Simulation summary

HSE06+SOC predicts that S for Si in plane 1 (site 1, with 2 Ge and 2 Si as neighbours) at a contact of amorphous Ti0.50(Si,Ge)0.50 on Si0.5Ge0.5, sample 11 has an energy of segregation from the bulk of -1.58 eV and a Φ_Bn shift of -0.110 eV.

r2SCAN (our DFT code, unrelaxed, k points: 2) predicts that As substituting for Si on the film side of the interface between Si and amorphous Ti0.50Si0.50 (sample 1, site 9, coordinated by 6 Ti and 3 Si) has an energy of segregation from the bulk of -0.51 eV and a Φ_Bn shift of 0.004 eV.

HSE06 (our DFT code, unrelaxed) gives B substituting for Si in plane 2 (site 2, 4 Si neighbors) at the a-Ti0.50Si0.50/Si interface, sample 10 an energy of segregation from the bulk of -0.57 eV and a Φ_Bn shift of 0.537 eV.

r2SCAN (our DFT code, on VASP's structure) predicts that a substitutional boron impurity at the a-Ti0.62(Si,Ge)0.38-on-Si0.5Ge0.5 contact (sample 1, atomic plane 3, Si site 1, first shell of 2 Ge and 2 Si) has an energy of segregation from the bulk of -0.09 eV and a Φ_Bn shift of 0.441 eV.

HSE06+SOC predicts that the Si/amorphous Ti0.62Si0.38 interface (sample 2) with In in place of Si at site 3 of layer 2 (neighboring atoms: 1 Ti and 4 Si) has an energy of segregation from the bulk of -1.01 eV and a Φ_Bn shift of 0.220 eV.

r2SCAN (VASP, relaxed, k points: 3) gives Al substituting for Si in plane 4 (site 3, 4 Si neighbors) at the a-Ti0.50Si0.50/Si interface, wide sample 3 an energy of segregation from the bulk of -0.9 eV, a Φ_Bn shift of 0.259 eV and a dopant-induced volume change of 1.16 Å³.

HSE06+SOC predicts that P for Ge in plane 5 (site 3, with 2 Ge and 2 Si as neighbours) at a contact of amorphous Ti0.50(Si,Ge)0.50 on Si0.5Ge0.5, sample 22 has an energy of segregation from the bulk of -0.44 eV and a Φ_Bn shift of -0.890 eV.

HSE06+SOC gives Sn substituting for Si in plane 4 (site 1, 4 Si neighbors) at the a-Ti0.50Si0.50/Si interface, sample 14 an energy of segregation from the bulk of 0.01 eV and a Φ_Bn shift of 0.02 eV.

HSE06+SOC predicts that a substitutional arsenic impurity at the a-Ti0.50(Si,Ge)0.50-on-Si0.5Ge0.5 contact (sample 7, atomic plane 3, Si site 1, first shell of 3 Ge and 1 Si) has an energy of segregation from the bulk of -0.68 eV and a Φ_Bn shift of -0.960 eV.

HSE06+SOC gives the Ga-doped a-Ti0.33(Si,Ge)0.67/Si0.5Ge0.5 contact (sample 4, dopant on Ge site 4 in plane 3, next to 1 Ti, 1 Ge and 3 Si) an energy of segregation from the bulk of -0.78 eV and a Φ_Bn shift of 0.470 eV.

r2SCAN (VASP, relaxed) gives the In-doped a-Ti0.33(Si,Ge)0.67/Si0.5Ge0.5 contact (sample 4, dopant on Ge site 4 in plane 3, next to 1 Ti, 1 Ge and 3 Si) an energy of segregation from the bulk of -0.56 eV, a Φ_Bn shift of 0.437 eV and a dopant-induced volume change of 6.50 Å³.

HSE06+SOC predicts that a substitutional antimony impurity at the a-Ti0.50(Si,Ge)0.50-on-Si0.5Ge0.5 contact (sample 11, atomic plane 1, Si site 2, first shell of 2 Ge and 2 Si) has an energy of segregation from the bulk of -1.12 eV and a Φ_Bn shift of -0.547 eV.

HSE06+SOC gives S for Si in plane 1 (site 1, with 1 Hf and 4 Si as neighbours) at a contact of amorphous Hf0.50Si0.50 on Si, sample 4 an energy of segregation from the bulk of -1.87 eV and a Φ_Bn shift of 0.02 eV.

r2SCAN (VASP, unrelaxed, k points: 4, spin orbit: False) gives Sn substituting for Si in plane 2 (site 1, 4 Si neighbors) at the a-Mo0.33Si0.67/Si interface, sample 2 an energy of segregation from the bulk of -0.06 eV and a Φ_Bn shift of -0.02 eV.

r2SCAN (VASP, unrelaxed) predicts that the Si/amorphous Ti0.50Si0.50 interface (sample 13) with Se in place of Si at site 2 of layer 1 (neighboring atoms: 2 Ti and 3 Si) has an energy of segregation from the bulk of -1.51 eV and a Φ_Bn shift of -0.215 eV.

r2SCAN (VASP, unrelaxed, k points: 4) gives Ga substituting for Si in plane 3 (site 3, 4 Si neighbors) at the a-Ni0.50Si0.50/Si interface, sample 4 an energy of segregation from the bulk of -0.21 eV and a Φ_Bn shift of 0.264 eV.

r2SCAN (VASP, relaxed, k points: 4, spin orbit: False) gives the Si/amorphous Pt0.50Si0.50 interface (sample 2) with P in place of Si at site 1 of layer 1 (neighboring atoms: 2 Pt and 2 Si) an energy of segregation from the bulk of -0.78 eV, a Φ_Bn shift of -0.093 eV and a dopant-induced volume change of 3.34 Å³.

r2SCAN (VASP, relaxed) gives a-Ti0.50Si0.50/Si contact sample 1 with interstitial C in the film (site 3, neighbors: 1 Ti, 3 Si) an energy of segregation from the bulk of -0.07 eV, a Φ_Bn shift of 0.017 eV and a dopant-induced volume change of 4.02 Å³.

r2SCAN (VASP, relaxed) gives Sb substituting for Si in plane 4 (site 1, 4 Si neighbors) at the a-Ni0.50Si0.50/Si interface, sample 1 an energy of segregation from the bulk of -0.37 eV, a Φ_Bn shift of -0.722 eV and a dopant-induced volume change of 7.24 Å³.

r2SCAN (VASP, relaxed, k points: 4) gives the Al-doped a-Ti0.50(Si,Ge)0.50/Si0.5Ge0.5 contact (sample 10, dopant on Ge site 2 in plane 1, next to 3 Ti, 2 Ge and 1 Si) an energy of segregation from the bulk of -0.24 eV, a Φ_Bn shift of 0.076 eV and a dopant-induced volume change of -5.86 Å³.

r2SCAN (VASP, relaxed) gives P in a void of the film (site 2, with 3 Zr and 3 Si as neighbours) at a contact of amorphous Zr0.50Si0.50 on Si, sample 2 an energy of segregation from the bulk of -1.40 eV, a Φ_Bn shift of 0.098 eV and a dopant-induced volume change of 4.47 Å³.

r2SCAN (our DFT code, on VASP's structure) predicts that a substitutional gallium impurity at the a-Ni0.50(Si,Ge)0.50-on-Si0.5Ge0.5 contact (sample 1, atomic plane 3, Si site 1, first shell of 2 Ge and 2 Si) has an energy of segregation from the bulk of -0.18 eV and a Φ_Bn shift of 0.433 eV.

HSE06+SOC gives P in a void of the film (site 2, with 1 Ti and 4 Si as neighbours) at a contact of amorphous Ti0.50Si0.50 on Si, sample 1 an energy of segregation from the bulk of -0.77 eV and a Φ_Bn shift of 0.106 eV.

r2SCAN (our DFT code, on VASP's structure, spin orbit: False) gives As substituting for Si in plane 2 (site 4, 4 Si neighbors) at the a-Pt0.50Si0.50/Si interface, sample 2 an energy of segregation from the bulk of -0.97 eV and a Φ_Bn shift of -0.389 eV.